Cd₃SnP₂S₂ (space group No. 115) by r2SCAN+rVV10 → D_calc 4.81 g cm⁻³, energy above the convex hull of competing phases 5 meV atom⁻¹, E_coh per atom 3.06 eV/atom
vanadyl phosphate (VPO₅) (space group No. 11) by r²SCAN → D_calc 3.20 g cm⁻³, energy above the convex hull of competing phases 166 meV atom⁻¹, E_coh per atom 5.45 eV/atom
Ti2Mn4NiAl3 (space group R-3m) by PBEsol → D_calc 6.08 g cm⁻³, energy above the convex hull of competing phases 52 meV atom⁻¹, DOS at E_F 0.60 per eV per atom
MgCoN (space group No. 131) by PBEsol → D_calc 4.69 g cm⁻³, energy above the convex hull of competing phases 127 meV atom⁻¹, DOS at E_F 0.58 per eV per atom
ZnPdScF₇ (space group No. 2) by r2SCAN+rVV10 → D_calc 4.60 g cm⁻³, energy above the convex hull of competing phases 32 meV atom⁻¹, E_coh per atom 4.55 eV/atom
Cs4LiInSn3 (space group P-1) by r²SCAN → D_calc 4.18 g cm⁻³, energy above the convex hull of competing phases -14 meV atom⁻¹, E_coh per atom 2.20 eV/atom
Fe6BeSi (space group P-6m2) by r²SCAN → D_calc 6.95 g cm⁻³, energy above the convex hull of competing phases 86 meV atom⁻¹, E_coh per atom 4.63 eV/atom, DOS at E_F 0.49 per eV per atom
GeSiN₂S (space group No. 5) by r2SCAN+rVV10 → D_calc 3.66 g cm⁻³, energy above the convex hull of competing phases 64 meV atom⁻¹
inverse spinel magnesium indium sulfide (space group No. 74) by r²SCAN → D_calc 4.07 g cm⁻³, energy above the convex hull of competing phases -7 meV atom⁻¹, E_coh per atom 3.66 eV/atom; vs observed: MgIn2S4 (spinel, Fd-3m): density 4.132 g/cm³ (X-ray density)
Ce2CrN3 (space group Immm) by r²SCAN → D_calc 7.59 g cm⁻³, energy above the convex hull of competing phases -59 meV atom⁻¹, E_coh per atom 5.78 eV/atom, DOS at E_F 0.38 per eV per atom
Ag₂IrGa (space group No. 99) by r²SCAN → D_calc 12.68 g cm⁻³, energy above the convex hull of competing phases 18 meV atom⁻¹, E_coh per atom 4.13 eV/atom, DOS at E_F 0.31 per eV per atom
CrZn3P4 (space group Pc) by r2SCAN+rVV10 → D_calc 4.58 g cm⁻³, energy above the convex hull of competing phases 143 meV atom⁻¹, E_coh per atom 3.08 eV/atom
Y₂ZrGeTe₆ (space group No. 12) by r2SCAN+rVV10 → D_calc 5.73 g cm⁻³, energy above the convex hull of competing phases 88 meV atom⁻¹, E_coh per atom 4.47 eV/atom
MgReN₃ (space group No. 40) by r²SCAN → D_calc 4.33 g cm⁻³, E_coh per atom 5.05 eV/atom
scandium phosphide (ScP) (space group No. 194) by r2SCAN+rVV10 → D_calc 2.76 g cm⁻³, energy above the convex hull of competing phases 255 meV atom⁻¹, E_coh per atom 5.33 eV/atom, DOS at E_F 0.05 per eV per atom; vs observed: ScP (Fm-3m): density 3.364 g/cm³ (X-ray), cohesive energy 1062 kJ/mol (heats of formation)
GdAlO₂ (space group No. 147) by r²SCAN → D_calc 7.08 g cm⁻³, energy above the convex hull of competing phases 82 meV atom⁻¹, E_coh per atom 6.34 eV/atom, DOS at E_F 0.07 per eV per atom